DFT results

At the DFT-LDA level, Sc3SiC in Pm-3m shows a bulk modulus of 121 GPa.
At the PET-OMAD-S (machine-learned potential) level, ordered Ta₁.₅Nb₀.₅S₅ in P1, #1 shows a bulk modulus of 44 GPa.
At the SG4 level, spinel Ga₂MgO₄ in Fd3̄m, #227 shows a bulk modulus of 176 GPa. As measured, it has a bulk modulus of 192 GPa (spinel, single crystal, 298 K, calculated from measured stiffnesses).
At the GGA-PBEsol level, ordered Mg₀.₅Zn₀.₅TiO₃ in R3, #146 shows a bulk modulus of 181 GPa.
According to HSE, Al₆Rh₃W₂Nb in Cmmm, #65 has a bulk modulus of 189 GPa.
At the PET-OMat-S (machine-learned potential) level, TaV3Fe4P4 in Pm shows a bulk modulus of 234 GPa.
At the PET-OMat-S (machine-learned potential) level, CuPdTiHf in P4mm, #99 shows a bulk modulus of 133 GPa.
According to GGA-PBEsol, Sc8Si4TeSe3 in R-3m has a bulk modulus of 80 GPa.
At the PET-OMat-S (machine-learned potential) level, Bi₂ScS₄Cl in C2/m, #12 shows a bulk modulus of 30 GPa.
At the GGA-PBEsol level, WGaInO₆ in P4̄2₁m, #113 shows a bulk modulus of 198 GPa.
At the SevenNet-0 (machine-learned potential) level, ordered Mn₄OsSi₀.₅Ge₀.₅ in C2/m, #12 shows a bulk modulus of 243 GPa.
According to rVV10, GaAl2Te3 in C2/m has a bulk modulus of 24 GPa.
At the MACE-MPA-0 (machine-learned potential) level, Sn₂NiPd in P3̄m1, #164 shows a bulk modulus of 93 GPa.
According to SevenNet-l3i5 (machine-learned potential), Ni₃Ru₅ in P3m1, #156 has a bulk modulus of 213 GPa.
According to GGA-PBEsol, Cu₄NiCo₇ in P3m1, #156 has a bulk modulus of 210 GPa.
According to PET-MAD-S 1.6 (machine-learned potential), Na2LiTeF in P4/mmm has a bulk modulus of 37 GPa.
According to MACE-MPA-0 (machine-learned potential), Ba3ScO in Pm-3m has a bulk modulus of 23 GPa.
At the PET-OMAD-S (machine-learned potential) level, CdPb₃Te₄ in Cmmm, #65 shows a bulk modulus of 44 GPa.
At the MACE-MPA-0 (machine-learned potential) level, Ni₃MnBa₄As₄N₂ in P1, #1 shows a bulk modulus of 44 GPa.
According to EAM (force field), Fe₆Ti₇ in R3̄m, #166 has a bulk modulus of 148 GPa.
At the rVV10 level, Al₂S₃ in Cmc2₁, #36 shows a bulk modulus of 45 GPa.
According to MACE-MPA-0 (machine-learned potential), NiCo₃Yb₂Si₄ in C222, #21 has a bulk modulus of 115 GPa.
At the PET-MAD-S 1.6 (machine-learned potential) level, CuAuPtTi in I4̄m2, #119 shows a bulk modulus of 171 GPa.
At the GGA-PBEsol level, Sr2AuCu in P21/m shows a bulk modulus of 37 GPa.
At the PBEsol+D3(BJ) level, GaAlTe₅ in I4̄, #82 shows a bulk modulus of 36 GPa.
According to SevenNet-l3i5 (machine-learned potential), Nb4W5Mo in P4/mmm has a bulk modulus of 245 GPa.
At the PET-OMat-S (machine-learned potential) level, VBa₂S₄ in P2₁/m, #11 shows a bulk modulus of 27 GPa.
According to GGA-PBEsol, Cr₃WV₂ in Cmmm, #65 has a bulk modulus of 260 GPa.
According to PET-OMat-S (machine-learned potential), SnAg₂CaGe in Cmcm, #63 has a bulk modulus of 55 GPa.
According to PET-OMat-S (machine-learned potential), Cu3AgSi2Se6 in P1 has a bulk modulus of 60 GPa.
At the PET-OMat-S (machine-learned potential) level, PtNiRh₃Ir₂ in P1̄, #2 shows a bulk modulus of 261 GPa.
According to GGA-PBEsol, Pt₃B₂ in R3̄c, #167 has a bulk modulus of 267 GPa.